Calculated properties

formula & symmetry & system & functional & remark & result & lab value \\
\hline
LiNO₂(010) slab & Imm2 & film 12.9 angstroms in thickness & GGA-PBE & - & average nearest-neighbor distance 1.484 angstrom; film thickness (nucleus to nucleus) 12.16 angstrom; smallest interatomic separation 1.247 angstrom & - \\
BaSrHf₂O₆ & I4̄2m & - & GGA-PBEsol & - & average high-frequency dielectric constant 4.591; polarization-averaged long-wavelength refractive index 2.143; refractive index difference n_e − n_o 0.021 & - \\
alpha-LiH2N & I-4 & neutral H vacancy (site 1 of 2), 32-atom cell, from the pure elements & GGA-PBEsol & - & defect formation energy 2.59 eV & - \\
InAlAsSb & P222₁ & - & GGA-PBE & doubtful: the gap is so narrow that the bands may be crossed or inverted & computed lowest direct bandgap 0.044 eV & - \\
Ti₃CN₂ & C2/m & - & r²SCAN & - & smallest interatomic separation 2.103 angstrom & - \\
SnGe₂O₆ & C2 & - & rigid-ion Morse (force field) & - & volume 18.2 Å³ per atom & - \\
Cu₂TlTe₂ & I4/mmm & Mn substitutional on Cu, site fraction 1/10 & MACE-MPA-0 (machine-learned potential) & - & substitutional energy -0.35 eV & - \\
ilmenite-type ZnGeO3 & R-3 & (11-20) surface, 10.0 Å film & r²SCAN & doubtful: it includes the strain energy of another functional's geometry & surface energy per unit area 1.40 J m⁻² & - \\
wurtzite aluminium nitride & P6₃mc & neutral Li interstitial defect, supercell of 36 atoms, under aluminum-rich conditions & GGA-PBE & - & defect formation energy 4.01 eV & - \\
Ca₃GaAl₂Sb(100) slab & Imm2 & film 10.8 angstroms in thickness & r2SCAN+D3(BJ)-ATM & - & work function φ 3.54 eV & - \\
Ta6AlSiC4 & P-6m2 & neutral Al interstitial, 48-atom cell, from the pure elements & GGA-PBEsol & - & defect formation energy 2.84 eV & - \\
BaSr₂Ti₃O₉ & P3̄m1 & Ni substitutional on Ti (site 1 of 2), 16.7% Ni doping & GGA-PBE & - & computed widest band gap in the vicinity of the Fermi level 0.974 eV; computed energy of the lowest unoccupied state relative to the highest occupied state 0.832 eV & - \\
MgGaAlO₄ & Imma & - & HSE & - & computed widest band gap in the vicinity of the Fermi level 5.462 eV; computed energy of the lowest unoccupied state relative to the highest occupied state 5.462 eV & - \\
B2 ruthenium monoaluminide & - & - & GGA-PBE & doubtful: it includes the strain energy of another functional's geometry & ΔH_f -0.62 eV per atom & formation enthalpy -120 kJ/mol \\
Ta2Se5 & Pmmn & sheet, 1 layer & GGA-PBE & - & computed lowest direct bandgap 0.798 eV & - \\
NbMo₃Te₈ & Pm & - & PBE+D3(BJ) & - & mean Mo–neighbor distance (8 nearest neighbors) 2.792 angstrom & - \\
silver tantalate (AgTaO₃) & R3̄c & neutral H interstitial defect, 30-atom supercell, referenced to the pure elements & PET-OMAD-S (machine-learned potential) & - & defect formation energy 0.29 eV & - \\
Sc₂InN₃(101̄0) slab & P3̄m1 & film 8.5 angstroms in thickness & GGA-PBE & - & E_vac − E_VBM 3.71 eV & - \\
beta-TaNO & P21/c & (001) surface, 10.3 Å film & vdW-DF-C09 & doubtful: it includes the strain energy of another functional's geometry & surface energy per unit area 2.21 J m⁻² & - \\
Li2Zn2SbP & P-4m2 & - & PBEsol+D3(BJ) & doubtful: the gap is so narrow that the bands may be inverted & effective mass of electrons 0.11 m_0 & - \\
stannite copper cadmium tin sulphide & I4̄2m & neutral Cd vacancy, 32 atoms/cell & GGA-PBEsol & doubtful: the moment doesn't fit the electron count, so bands are partly filled on this k-mesh & net μ_spin per cell 0.881 μ_B; maximum atom-resolved spin moment 0.067 μ_B & - \\
VTaC2 & R-3m & - & r²SCAN & doubtful: it includes the strain energy of another functional's geometry & ΔH_f -0.64 eV per atom & - \\
alpha-molybdenum(III) chloride & - & two-dimensional (2D) nanosheet, 2L & HSE06@PBE & - & maximum atom-resolved spin moment 0.779 μ_B & - \\
yttrium sesquioxide (Y₂O₃) & Pccn & (010) face, film 18.2 angstroms in thickness & rSCAN & - & E_vac − E_VBM 4.03 eV & - \\
chromium silicon tritelluride (CrSiTe₃) & - & neutral antisite Si on the Cr sublattice in a sheet, 30 atoms/cell & GGA-PBE & - & vertical distance between the top and bottom atoms 3.478 angstrom; average outward breathing displacement of the defect's nearest neighbours 0.053 angstrom; largest displacement of a host atom 0.058 angstrom & - \\
hexagonal Ta5Si3 & P63/mcm & Nb substituting for Ta (8-fold site), 1 in 20 & GGA-PBE & - & DOS within ~0.4 eV of E_F 0.614 states/eV per atom & - \\
PdAuIn₈ & C222 & - & GGA-PBEsol & - & DOS within ~0.4 eV of E_F 0.465 states/eV per atom & - \\
barium zirconium oxide (BaZrO₃) & P6₃/mmc & - & GGA-PBEsol & - & lattice parameter a 5.973 angstrom; lattice constant c 14.74 angstrom & - \\
AlBN₂ & P3m1 & neutral O interstitial defect, -1.6% biaxial (0001) strain, 36-atom supercell, elemental reference states & PBEsol+D3 & doubtful: it includes the strain energy of another functional's geometry & defect formation energy -0.38 eV & - \\
Hf2TiGeO8 & P1 & - & GGA-PBE & - & mean Ge–neighbor distance (5 nearest neighbors) 1.887 angstrom & - \\
HfTi4N5 & Immm & (001) surface, 22.9 Å film & GGA-PBE & - & DOS within ~0.2 eV of E_F 0.450 states/eV per atom & - \\
Rh2As & Fm-3m & - & r2SCAN+rVV10 & - & DOS within ~0.4 eV of E_F 0.367 states/eV per atom & - \\